First-principles data

| formula | symmetry | case | theory | remark | result |
|---|---|---|---|---|---|
| Be2C | Fm-3m, cubic | - | r²SCAN+D3(BJ) | - | hole mass (harmonic mean over directions) 0.292 m_e |
| (11-20) KZnSb surface | P-6m2, hexagonal | t_film = 9.0 Å | r²SCAN+SOC | - | electron affinity 2.5 eV |
| LaPtSn2 | P21/m, monoclinic | K replacing La (KLa) (15-fold site), 1 out of 8 | DFT-PBEsol | - | density of states within about 0.4 eV of the Fermi level 0.383 states/eV per atom |
| Sc3TaCo4 | P4/mmm | Pt substituting for Co (8-fold site), 1 in 16 | PBEsol+DMFT | - | largest lasting moment of a d shell in the paramagnet 0.408 μB; largest instantaneous moment of a d shell 1.467 μB |
| (11-20) CuGeAsSe surface | R3m, rhombohedral | t_film = 7.9 Å | PET-OMat-S (machine-learned potential) | - | surface energy 0.5 J/m2 |
| Cd3Zn2S5 | Imm2 | (100) surface, 5.9 Å film | DFT-PBEsol | - | ionization energy 5.9 eV |
| RbGeF2Cl | P21/m | (010) surface, 12.0 Å film | vdW-DF-C09 | - | electron affinity 2.2 eV |
| In3SbSe2 | I4/mmm, tetragonal | neutral native Se interstitial (Se_i), supercell size: 30 atoms | SOGGA | - | density of states within about 0.4 eV of the Fermi level 0.338 states/eV per atom |
| Ta3TiVC5 | I4mm | (110) surface, 6.6 Å film | DFT-PBEsol | - | density of states within about 0.2 eV of the Fermi level 0.388 states/eV per atom |
| ordered In0.25Al0.75As0.75P0.25 | Pm, monoclinic | - | DFT (LDA) | - | volume 23 Å³/atom |
| Ba2MgS2I2 | I4/mmm, tetragonal | - | DFT-r2SCAN | - | bulk modulus 34 GPa |
| Zr2NiAl8 | P4/mmm, tetragonal | neutral Zr vacancy (VZr), supercell size: 33 atoms | HSE12s | - | density of states within about 0.4 eV of the Fermi level 0.287 states/eV per atom |
| ordered RbO2I0.5Cl0.5 | C2/m, monoclinic | - | DFT-HSE06 | - | density 3.747 g/cm³; mean distance to the nearest neighbour 2.022 Å; lattice constant a 17.32 Å; lattice constant b 6.551 Å; lattice constant c 6.698 Å; β of the conventional cell 112.1 ° |
| Cu2Te2O5Cl2 | P-4 | Br substituting for Cl, 1 in 8 | DFT-PBEsol | not the ground state | net spin moment of the cell 8 μB; largest spin moment on one atom 0.581 μB |
| Ag2Cr3TaS8 | P2/m, monoclinic | neutral Cr vacancy (VCr) (site 1 of 2), supercell size: 28 atoms | PBEsol+DMFT | not the ground state | largest lasting moment of a d shell in the paramagnet 3.061 μB; largest instantaneous moment of a d shell 3.300 μB |
| Ge3Si2C3 | Fmm2, orthorhombic | neutral antisite Ge on the Si sublattice (GeSi), supercell size: 64 atoms | DFT-HSE06 | - | calculated widest gap near the Fermi level 0.892 eV; calculated gap between filled and empty levels 0.892 eV |
| (11-20) ordered InP0.25As0.25Sb0.5 surface | P3m1, trigonal | t_film = 8.8 Å | MACE-MPA-0 (machine-learned potential) | - | surface energy 0.3 J/m2 |
| PtAu7 | Fm-3m, cubic | neutral Au vacancy (VAu) (next to 12 Au), supercell size: 32 atoms | DFT-PBEsol | - | density of states within about 0.4 eV of the Fermi level 0.319 states/eV per atom |
| MnNi5Sb | P4/mmm, tetragonal | - | PBEsol+DMFT | - | largest lasting moment of a d shell in the paramagnet 3.413 μB; largest instantaneous moment of a d shell 3.596 μB |
| (100) Co3Ni surface | I4/mmm, tetragonal | t_film = 3.5 Å | DFT-HSE06 | - | net magnetic moment 1.7 μB/atom |
| Y2Sc4Ge3O2 | I4/mmm, tetragonal | - | DFT-r2SCAN | - | formation energy -1.9 eV/atom |
| Hf2GeN | P63/mmc | (11-20) surface, 8.0 Å film | DFT-HSE06 | - | calculated band gap 0.0 eV |
| PbSn2Se2Te | P21 | Au substituting for Sn, 1 in 8 | DFT-r2SCAN | - | lattice constant a 6.429 Å; lattice constant b 6.404 Å; lattice constant c 9.852 Å; mean distance from the doped site to its 6 nearest neighbours 3.118 Å; change in volume per atom -1.360 % |
| VPt3 | Pmmn, orthorhombic | - | OFR2 | - | density of states within about 0.4 eV of the Fermi level 0.880 states/eV per atom |